We ran WC on Ba₂Sr₂O₃ (Cmm2) (remark: doubtful: it includes the strain energy of another functional's geometry) and found that its energy of mixing from Ba4O3 and Sr4O3 in the P-43m structure is 9.066 meV/atom.